LAK on r2SCAN geometries run on amorphous InGaZnO4, Ga atom (neighbours O at 1.84, 1.85 and 1.87 Å; H at 1.69 Å; nearest metal Ga at 2.97 Å; 1.69 Å from the defect) at interstitial H (charge -1; as H on metal; nearest metals Ga at 1.7 Å, Zn at 1.7 Å, Ga at 3.0 Å, In at 3.3 Å and Ga at 3.4 Å) (remark: such values missed their lab check; a learned potential made the glass; the structure isn't a minimum in HSE06; usually not the lowest form at this charge) finished: quadrupole coupling C_Q of ⁷¹Ga = 11.3 MHz, field-gradient asymmetry η = 0.33